Task: estimate the AM05 result for RbTl3I4 in Cmmm.
Answer: arithmetic mean of the Voigt and Reuss shear moduli 5.89 GPa, Hill-averaged Young's modulus 15.43 GPa, Poisson's ratio ν_H in the Hill approximation 0.310, polycrystalline longitudinal sound velocity 1.964 km/s and transverse sound velocity v_t of the polycrystalline aggregate 1.030 km/s

Q: What does SevenNet-0 (machine-learned potential) give for MgLa2SiS6 in R-3, #148?
A: The arithmetic mean of the Voigt and Reuss shear moduli is 12.17 GPa, the Hill-averaged Young's modulus is 34.23 GPa, the single-crystal elastic constant C11 is 105.8 GPa, the single-crystal elastic constant C12 is 63.83 GPa, the single-crystal elastic constant C13 is 35.38 GPa and the single-crystal elastic constant C33 is 81.57 GPa.

Q: What does GGA-PBEsol give for MgHg2ZnTe4 in R3m, #160?
A: The arithmetic mean of the Voigt and Reuss shear moduli is 14.47 GPa, the Hill-averaged Young's modulus is 38.90 GPa, the single-crystal elastic constant C11 is 64.89 GPa, the single-crystal elastic constant C12 is 31.68 GPa, the single-crystal elastic constant C13 is 27.82 GPa and the single-crystal elastic constant C33 is 69.80 GPa.

Task: estimate the PET-OMAD-S (machine-learned potential) result for Sr2Mg2SiSn in P2_1/m, #11.
Answer: arithmetic mean of the Voigt and Reuss shear moduli 26.86 GPa, Hill-averaged Young's modulus 65.15 GPa, Poisson's ratio ν_H in the Hill approximation 0.213, polycrystalline longitudinal sound velocity 4.419 km/s, transverse sound velocity v_t of the polycrystalline aggregate 2.669 km/s and elastic Debye temperature θ_D 292.1 K

Task: estimate the MACE-MPA-0 (machine-learned potential) result for Sc2Ag in I4/mmm, #139.
Answer: arithmetic mean of the Voigt and Reuss shear moduli 26.62 GPa, Hill-averaged Young's modulus 68.68 GPa, single-crystal elastic constant C11 82.35 GPa, single-crystal elastic constant C12 32.49 GPa, single-crystal elastic constant C13 47.65 GPa and single-crystal elastic constant C33 69.87 GPa

Q: What does PET-OMAD-S (machine-learned potential) give for TiNbSi2As2 in P4mm, #99?
A: The arithmetic mean of the Voigt and Reuss shear moduli is 91.99 GPa, the Hill-averaged Young's modulus is 225.7 GPa, the single-crystal elastic constant C11 is 237.8 GPa, the single-crystal elastic constant C12 is 97.01 GPa, the single-crystal elastic constant C13 is 77.95 GPa and the single-crystal elastic constant C33 is 257.5 GPa.

Q: What does GGA-PBEsol give for CsPbI3 in P4/mbm?
A: The arithmetic mean of the Voigt and Reuss shear moduli is 6.35 GPa, the Hill-averaged Young's modulus is 16.97 GPa, the energy per atom referenced to the Pnma structure is 26.51 meV/atom, the Poisson's ratio ν_H in the Hill approximation is 0.336 and the polycrystalline longitudinal sound velocity is 2.250 km/s.

Task: estimate the vdW-DF3-opt2 result for TiPtPb in F-43m, #216.
Answer: arithmetic mean of the Voigt and Reuss shear moduli 43.52 GPa, Hill-averaged Young's modulus 117.5 GPa, single-crystal elastic constant C11 180.0 GPa, single-crystal elastic constant C12 106.2 GPa and single-crystal elastic constant C44 48.59 GPa

Task: estimate the PET-OMAD-S (machine-learned potential) result for Li8Ag in I4/mmm.
Answer: arithmetic mean of the Voigt and Reuss shear moduli 8.07 GPa, Hill-averaged Young's modulus 21.11 GPa, single-crystal elastic constant C11 33.51 GPa, single-crystal elastic constant C12 6.35 GPa, single-crystal elastic constant C13 14.90 GPa and single-crystal elastic constant C33 25.58 GPa

Q: What does r²SCAN+D3(BJ) give for ordered Hf0.75Ti0.25O2 in Pm-3m, #221?
A: The arithmetic mean of the Voigt and Reuss shear moduli is 106.3 GPa, the Hill-averaged Young's modulus is 282.9 GPa and the Poisson's ratio ν_H in the Hill approximation is 0.331.

Task: estimate the PET-OMat-S+D3(BJ) (machine-learned potential) result for TeAsI in C2/m, #12.
Answer: arithmetic mean of the Voigt and Reuss shear moduli 5.93 GPa, Hill-averaged Young's modulus 16.21 GPa and Poisson's ratio ν_H in the Hill approximation 0.367

Task: estimate the MACE-MPA-0 (machine-learned potential) result for In7Te in Fm-3m.
Answer: arithmetic mean of the Voigt and Reuss shear moduli 4.16 GPa, Hill-averaged Young's modulus 11.90 GPa, single-crystal elastic constant C11 29.90 GPa, single-crystal elastic constant C12 26.71 GPa, single-crystal elastic constant C44 7.74 GPa and Poisson's ratio ν_H in the Hill approximation 0.429

Task: estimate the PET-OMAD-S (machine-learned potential) result for PbN3Br in P2_1/m, #11.
Answer: arithmetic mean of the Voigt and Reuss shear moduli 16.79 GPa, Hill-averaged Young's modulus 44.30 GPa, Poisson's ratio ν_H in the Hill approximation 0.320, polycrystalline longitudinal sound velocity 3.211 km/s, transverse sound velocity v_t of the polycrystalline aggregate 1.654 km/s and elastic Debye temperature θ_D 211.1 K

Q: What does PET-OMat-S (machine-learned potential) give for Hf3TiCu2 in Amm2?
A: The arithmetic mean of the Voigt and Reuss shear moduli is 49.42 GPa, the Hill-averaged Young's modulus is 129.5 GPa, the Poisson's ratio ν_H in the Hill approximation is 0.310, the polycrystalline longitudinal sound velocity is 4.046 km/s, the transverse sound velocity v_t of the polycrystalline aggregate is 2.123 km/s and the elastic Debye temperature θ_D is 270.1 K.

Q: What does PET-OMat-S (machine-learned potential) give for NaRuFeP2 in F222 (F222 order)?
A: The arithmetic mean of the Voigt and Reuss shear moduli is 63.54 GPa, the Hill-averaged Young's modulus is 153.6 GPa, the highest Γ-point phonon frequency of the simulation cell is 428.8 cm^-1, the relative energy vs. I-4m2 ordering is -14.67 meV/atom, the Poisson's ratio ν_H in the Hill approximation is 0.208 and the polycrystalline longitudinal sound velocity is 5.631 km/s.

Q: What does SevenNet-0 (machine-learned potential) give for ScNiSb in F-43m, #216 (in the LuNiSb lattice)?
A: The arithmetic mean of the Voigt and Reuss shear moduli is 26.06 GPa, the Hill-averaged Young's modulus is 70.17 GPa, the single-crystal elastic constant C11 is 111.5 GPa, the single-crystal elastic constant C12 is 58.51 GPa, the single-crystal elastic constant C44 is 25.77 GPa and the Poisson's ratio ν_H in the Hill approximation is 0.346.

Task: estimate the MACE-MPA-0 (machine-learned potential) result for Sb2InSn in Cmmm, #65.
Answer: arithmetic mean of the Voigt and Reuss shear moduli 19.97 GPa, Hill-averaged Young's modulus 52.40 GPa, highest Γ-point phonon frequency of the simulation cell 105.2 cm^-1, Poisson's ratio ν_H in the Hill approximation 0.312, polycrystalline longitudinal sound velocity 3.266 km/s and transverse sound velocity v_t of the polycrystalline aggregate 1.708 km/s

Task: estimate the MACE-MPA-0 (machine-learned potential) result for NbRuCo4 in F-43m, #216.
Answer: arithmetic mean of the Voigt and Reuss shear moduli 95.99 GPa, Hill-averaged Young's modulus 252.8 GPa, single-crystal elastic constant C11 357.0 GPa, single-crystal elastic constant C12 166.4 GPa, single-crystal elastic constant C44 96.45 GPa and Poisson's ratio ν_H in the Hill approximation 0.317

Task: estimate the EAM (force field) result for FePdNi in P-6m2.
Answer: arithmetic mean of the Voigt and Reuss shear moduli 33.19 GPa, Hill-averaged Young's modulus 92.59 GPa, energy per atom referenced to the C2/m structure 60.08 meV/atom, Poisson's ratio ν_H in the Hill approximation 0.395, polycrystalline longitudinal sound velocity 4.452 km/s and transverse sound velocity v_t of the polycrystalline aggregate 1.855 km/s

Q: What does MACE-MPA-0 (machine-learned potential) give for Nb2Ni7 in C2/m?
A: The arithmetic mean of the Voigt and Reuss shear moduli is 87.82 GPa, the Hill-averaged Young's modulus is 233.5 GPa, the Poisson's ratio ν_H in the Hill approximation is 0.329, the polycrystalline longitudinal sound velocity is 6.223 km/s, the transverse sound velocity v_t of the polycrystalline aggregate is 3.139 km/s and the elastic Debye temperature θ_D is 453.3 K.

Task: estimate the GGA-PBEsol result for InNiGaF6 in P312, #149.
Answer: arithmetic mean of the Voigt and Reuss shear moduli 14.95 GPa, Hill-averaged Young's modulus 40.09 GPa, maximum local spin moment 1.666 Bohr magnetons, Poisson's ratio ν_H in the Hill approximation 0.341, polycrystalline longitudinal sound velocity 3.814 km/s and transverse sound velocity v_t of the polycrystalline aggregate 1.874 km/s

Task: estimate the PET-OMat-S (machine-learned potential) result for Ta3Ru4Zn in R-3m, #166.
Answer: arithmetic mean of the Voigt and Reuss shear moduli 86.09 GPa, Hill-averaged Young's modulus 229.9 GPa, single-crystal elastic constant C11 364.0 GPa, single-crystal elastic constant C12 173.9 GPa, single-crystal elastic constant C13 160.2 GPa and single-crystal elastic constant C33 376.7 GPa

Task: estimate the PET-OMat-S (machine-learned potential) result for Li2TlAsS4 in I-42m, #121.
Answer: arithmetic mean of the Voigt and Reuss shear moduli 11.77 GPa, Hill-averaged Young's modulus 30.87 GPa, single-crystal elastic constant C11 50.35 GPa, single-crystal elastic constant C12 27.87 GPa, single-crystal elastic constant C13 19.08 GPa and single-crystal elastic constant C33 28.46 GPa

Task: estimate the PET-OMat-S (machine-learned potential) result for Sc3Ni2Al in P4/mmm, #123.
Answer: arithmetic mean of the Voigt and Reuss shear moduli 45.44 GPa, Hill-averaged Young's modulus 117.3 GPa, single-crystal elastic constant C11 150.0 GPa, single-crystal elastic constant C12 58.44 GPa, single-crystal elastic constant C13 75.30 GPa and single-crystal elastic constant C33 121.2 GPa